Computed values

We ran harmonic transition-state theory on optB88-vdW//rev-vdW-DF2 on CH3N(CH)CH2CN(CH)CH3* → CH3N(CH)CCH2* + CH3NCH* on Al/Co-terminated CoAl(110) (remark: the same calculation in rev-vdW-DF2 missed its lab check on barriers) and found that its log10 of the forward rate coefficient in s⁻¹ at 200 °C is 8.1, its log10 of the forward rate coefficient in s⁻¹ at 300 °C is 9.0, its log10 of the forward rate coefficient in s⁻¹ at 400 °C is 9.6 and its 300 °C reverse rate constant per site at unit coverages, log10(k/s⁻¹) is -0.8.

When the reaction SiHF* → SiH* + F* on Ru/Si-terminated CsCl-type RuSi(110) is calculated with harmonic transition-state theory on rev-vdW-DF2 (remark: this method missed its lab check on barriers; the saddle has no imaginary mode on a rigid slab), the log10 of the forward rate coefficient in s⁻¹ at 200 °C is 4.8, the log10 of the forward rate coefficient in s⁻¹ at 300 °C is 6.1, the log10 of the forward rate coefficient in s⁻¹ at 400 °C is 7.0 and the 300 °C reverse rate constant per site at unit coverages, log10(k/s⁻¹) is 12.5.

When the reaction Al(N(CH3)2)(Me-amd)* → Al(N(CH3)2)* + Me-amd* on Al-terminated RuAl(100) (Me-amd: N,N'-dimethylacetamidinate) is calculated with harmonic transition-state theory on rev-vdW-DF2 (remark: this method missed its lab check on barriers), the log10 of the forward rate coefficient in s⁻¹ at 200 °C is 9.4, the log10 of the forward rate coefficient in s⁻¹ at 300 °C is 10.2, the log10 of the forward rate coefficient in s⁻¹ at 400 °C is 10.7 and the 300 °C reverse rate constant per site at unit coverages, log10(k/s⁻¹) is 7.2.

We ran harmonic transition-state theory on rev-vdW-DF2 on dissociation of adsorbed SiF2I into SiF2* and I* on Si-terminated TaSi2(10-12) (remark: this method missed its lab check on barriers) and found that its log10 of the forward rate coefficient in s⁻¹ at 200 °C is 11.2, its log10 of the forward rate coefficient in s⁻¹ at 300 °C is 11.5 and its log10 of the forward rate coefficient in s⁻¹ at 400 °C is 11.7.

When the reaction SiH2SiH2* → 2 SiH2* on Si-terminated hexagonal MoSi2(10-11) is calculated with harmonic transition-state theory on RPBE//rev-vdW-DF2 (remark: the saddle has no imaginary mode on a rigid slab), the log10 of the forward rate coefficient in s⁻¹ at 200 °C is 10.3, the log10 of the forward rate coefficient in s⁻¹ at 300 °C is 10.9, the log10 of the forward rate coefficient in s⁻¹ at 400 °C is 11.2 and the 300 °C reverse rate constant per site at unit coverages, log10(k/s⁻¹) is 6.9.

We ran harmonic transition-state theory on RPBE//rev-vdW-DF2 on CHCHCHCCHC(ads) → CCHCHCCHC(ads) + H(ads) on the Rh(111) surface and found that its log10 of the forward rate coefficient in s⁻¹ at 200 °C is 10.3, its log10 of the forward rate coefficient in s⁻¹ at 300 °C is 10.8, its log10 of the forward rate coefficient in s⁻¹ at 400 °C is 11.2 and its 300 °C reverse rate constant per site at unit coverages, log10(k/s⁻¹) is 7.9.

When the step in which adsorbed CH3C(C)C(C)CH2 and adsorbed O react to give adsorbed CH2C(C)C(C)CH2 and adsorbed OH on Ru(0001) is calculated with harmonic transition-state theory on RPBE//rev-vdW-DF2, the log10 of the forward rate constant in s⁻¹ at 200 °C, per site at unit coverages is -4.0, the log10 of the forward rate constant in s⁻¹ at 300 °C, per site at unit coverages is -1.1, the log10 of the forward rate constant in s⁻¹ at 400 °C, per site at unit coverages is 1.0 and the 300 °C reverse rate constant per site at unit coverages, log10(k/s⁻¹) is 6.7.

When the reaction Ti(CH3C(CH3)O)* → Ti* + CH3C(CH3)O* on Si-terminated C49-TiSi2(021) (axes a < c < b) is calculated with harmonic transition-state theory on optB88-vdW//rev-vdW-DF2 (remark: the same calculation in rev-vdW-DF2 missed its lab check on barriers; the saddle has no imaginary mode on a rigid slab), the log10 of the forward rate coefficient in s⁻¹ at 200 °C is -1.6, the log10 of the forward rate coefficient in s⁻¹ at 300 °C is 0.8 and the log10 of the forward rate coefficient in s⁻¹ at 400 °C is 2.5.

We ran harmonic transition-state theory on r2SCAN+rVV10//rev-vdW-DF2 on the reaction of adsorbed WCl6 with adsorbed AlH2 to form adsorbed WCl5 and AlH2Cl on W(110) (remark: the same calculation in rev-vdW-DF2 missed its lab check on barriers; only an estimate, as no saddle converged) and found that its log10 of the forward rate constant in s⁻¹ at 200 °C, per site at unit coverages is 9.7, its log10 of the forward rate constant in s⁻¹ at 300 °C, per site at unit coverages is 10.2, its log10 of the forward rate constant in s⁻¹ at 400 °C, per site at unit coverages is 10.6 and its 300 °C reverse rate constant per site at unit coverages, log10(k/s⁻¹) is -25.5.

When Ir(CH3C(O)CC(CH3)O)(CO)2(ads) → Ir(CO)2(ads) + CH3C(O)CC(CH3)O(ads) on Ir(211) is calculated with harmonic transition-state theory on RPBE//rev-vdW-DF2, the log10 of the forward rate coefficient in s⁻¹ at 200 °C is 9.0, the log10 of the forward rate coefficient in s⁻¹ at 300 °C is 9.6, the log10 of the forward rate coefficient in s⁻¹ at 400 °C is 10.0 and the 300 °C reverse rate constant per site at unit coverages, log10(k/s⁻¹) is 1.8.

We ran harmonic transition-state theory on optB88-vdW//rev-vdW-DF2 on *CH3CNHCH2 → *CH3CNCH2 + *H on the Ni/Si-terminated NiSi(111) facet (remark: the same calculation in rev-vdW-DF2 missed its lab check on barriers) and found that its log10 of the forward rate coefficient in s⁻¹ at 200 °C is 1.9, its log10 of the forward rate coefficient in s⁻¹ at 300 °C is 3.7, its log10 of the forward rate coefficient in s⁻¹ at 400 °C is 4.9 and its 300 °C reverse rate constant per site at unit coverages, log10(k/s⁻¹) is -0.2.

We ran harmonic transition-state theory on RPBE//rev-vdW-DF2 on the reaction Co(Me-amd)2* + H* → Co(Me-amd)* + HMe-amd* on Si-terminated CoSi2(111) (HMe-amd: N,N'-dimethylacetamidine, Me-amd: N,N'-dimethylacetamidinate) and found that its log10 of the forward rate constant in s⁻¹ at 200 °C, per site at unit coverages is 5.5, its log10 of the forward rate constant in s⁻¹ at 300 °C, per site at unit coverages is 6.9, its log10 of the forward rate constant in s⁻¹ at 400 °C, per site at unit coverages is 7.9 and its 300 °C reverse rate constant per site at unit coverages, log10(k/s⁻¹) is -4.7.

When CH3NH2* ⟶ CH3NH* + H* at the Si-terminated (011) facet of IrSi (lattice constants b < a < c) is calculated with harmonic transition-state theory on rev-vdW-DF2 (remark: this method missed its lab check on barriers), the log10 of the forward rate coefficient in s⁻¹ at 200 °C is 6.9, the log10 of the forward rate coefficient in s⁻¹ at 300 °C is 8.0, the log10 of the forward rate coefficient in s⁻¹ at 400 °C is 8.7, the 300 °C reverse rate constant per site at unit coverages, log10(k/s⁻¹) is 6.9 and the log₁₀ of the surface reaction probability per collision from the gas phase at 300 °C is 0.0.

When H loss from cyclic CH2CH2CH2CHCH* to cyclic CH2CH2CHCHCH* and adsorbed H on Al-terminated Al3Ti(110) is calculated with harmonic transition-state theory on RPBE//rev-vdW-DF2 (remark: the reactant is unbound in this method, so this means little), the log10 of the forward rate coefficient in s⁻¹ at 200 °C is -0.4, the log10 of the forward rate coefficient in s⁻¹ at 300 °C is 1.7 and the log10 of the forward rate coefficient in s⁻¹ at 400 °C is 3.3.

We ran harmonic transition-state theory on r2SCAN+rVV10//rev-vdW-DF2 on the reaction TaH(CH3)3Cl* + H* → Ta(CH3)3Cl* + H2* on Al-terminated Al3Ta(110) (remark: the same calculation in rev-vdW-DF2 missed its lab check on barriers; the saddle is only one stage's, and another may be higher; DFT didn't follow the whole path) and found that its log10 of the forward rate constant in s⁻¹ at 200 °C, per site at unit coverages is 2.4, its log10 of the forward rate constant in s⁻¹ at 300 °C, per site at unit coverages is 4.3, its log10 of the forward rate constant in s⁻¹ at 400 °C, per site at unit coverages is 5.6 and its 300 °C reverse rate constant per site at unit coverages, log10(k/s⁻¹) is 1.3.

When *Al(CH3)Br → *Al(CH3) + *Br on the Al/Sc-terminated Al3Sc(111) facet is calculated with harmonic transition-state theory on RPBE//rev-vdW-DF2, the log10 of the forward rate coefficient in s⁻¹ at 200 °C is 10.5, the log10 of the forward rate coefficient in s⁻¹ at 300 °C is 10.8, the log10 of the forward rate coefficient in s⁻¹ at 400 °C is 11.1 and the 300 °C reverse rate constant per site at unit coverages, log10(k/s⁻¹) is 10.5.